Computed values

rhombohedral Mg3CdZn3O7 (R3m), neutral missing magnesium atom (site 1 of 3), 42-atom simulation cell, with respect to the elemental phases by HSE06 (remark: doubtful: it includes the strain energy of another functional's geometry) -> defect formation energy 9.52 eV
triclinic CaCu11Si (P-1), neutral silicon-on-copper antisite (next to 8 Cu and 2 Si), 26-atom simulation cell, with respect to the elemental phases by r²SCAN -> defect formation energy 0.14 eV
rhombohedral NiBi2PtO6 (R3), neutral missing oxygen atom (3-fold site), 30-atom simulation cell, with respect to the elemental phases by PBEsol -> defect formation energy 2.49 eV
monoclinic Mg3Sn5O8 (Pm), neutral missing tin atom (site 3 of 5), 32-atom simulation cell, with respect to the elemental phases by MACE-MPA-0+D3(BJ) (machine-learned potential) -> defect formation energy 1.72 eV
cubic IrCo7 (Fm-3m), neutral missing cobalt atom (next to 12 Co), in the iridium-rich limit, using a cell of 32 atoms by HSE06 (remark: doubtful: it includes the strain energy of another functional's geometry) -> defect formation energy 1.28 eV
hexagonal SrPtSb (P-6m2), neutral missing antimony atom, 24-atom simulation cell, with respect to the elemental phases by PBEsol -> defect formation energy 3.10 eV
Ti3CoAl8 (P2/m), neutral Ti vacancy (next to 12 Al), 24-atom cell, from the pure elements by PBEsol -> defect formation energy 2.24 eV
tetragonal Pb3SnSe4 (I4/mmm), neutral lithium at an interstitial site, 32-atom simulation cell, with respect to the elemental phases by MACE-MPA-0 (machine-learned potential) -> defect formation energy -0.73 eV
monoclinic CdHgZn2Se4 (Pm), neutral missing selenium atom (next to 2 Cd, 1 Hg and 1 Zn), 32-atom simulation cell, with respect to the elemental phases by HSE06 (remark: doubtful: it includes the strain energy of another functional's geometry) -> defect formation energy 1.69 eV
cubic AuNiSb (F-43m), neutral missing gold atom, 24-atom simulation cell, with respect to the elemental phases by PET-OMAD-S (machine-learned potential) -> defect formation energy 0.64 eV
trigonal potassium indium tungstate (P-3m1), neutral missing oxygen atom (1-fold site), 36-atom simulation cell, with respect to the elemental phases by r²SCAN -> defect formation energy 4.91 eV
rhombohedral Sr3Rh2Cu (R-3c), neutral missing strontium atom, 24-atom simulation cell, with respect to the elemental phases by r2SCAN+rVV10 -> defect formation energy 2.31 eV
Zr8N7 (C2/m), neutral N vacancy (site 2 of 4), 30-atom cell, Zr-rich by HSE06 (remark: doubtful: it includes the strain energy of another functional's geometry) -> defect formation energy -0.32 eV
RbLiBr2 (Immm), neutral Li interstitial, 40-atom cell, from the pure elements by LDA (remark: doubtful: it includes the strain energy of another functional's geometry) -> defect formation energy 0.59 eV
monoclinic MgCd2Zn4O7 (Cm), neutral missing oxygen atom (site 5 of 7), 42-atom simulation cell, with respect to the elemental phases by PBEsol -> defect formation energy 3.49 eV
Na5InS4 (P21/m), neutral Na vacancy (site 3 of 4), 40-atom cell, from the pure elements by r²SCAN -> defect formation energy 3.24 eV
Hf2Pt2AlSb (Fdd2), neutral Hf vacancy, 24-atom cell, from the pure elements by SevenNet-0 (machine-learned potential) -> defect formation energy 2.32 eV
Sn3Ge3Si10 (Cm), neutral Sn interstitial, 32-atom cell, from the pure elements by BLYP (remark: doubtful: it includes the strain energy of another functional's geometry) -> defect formation energy 4.31 eV
tetragonal ZrRuPdGa (I-4m2), neutral ruthenium-on-palladium antisite, 32-atom simulation cell, with respect to the elemental phases by PET-OMat-S (machine-learned potential) -> defect formation energy 0.27 eV
triclinic TiMo2NbC4 (P-1), neutral missing niobium atom, 32-atom simulation cell, with respect to the elemental phases by r2SCAN+D3(BJ)-ATM -> defect formation energy 4.46 eV
tetragonal Nb2FeB2 (P4/mbm), neutral native boron interstitial, 30-atom simulation cell, with respect to the elemental phases by GAM (remark: doubtful: it includes the strain energy of another functional's geometry) -> defect formation energy 1.49 eV
trigonal HgSb2 (P-3m1), neutral oxygen at an interstitial site, in the antimony-rich limit, using a cell of 27 atoms by r2SCAN+rVV10 (remark: doubtful: it includes the strain energy of another functional's geometry) -> defect formation energy -1.09 eV
hexagonal HfZrMoN3 (P6_3mc), neutral zirconium-on-molybdenum antisite, 48-atom simulation cell, with respect to the elemental phases by PBEsol -> defect formation energy -4.14 eV
trigonal Sc3In2GaN6 (P-3m1), neutral missing nitrogen atom (next to 6 Sc), 36-atom simulation cell, with respect to the elemental phases by MACE-MPA-0 (machine-learned potential) -> defect formation energy 3.82 eV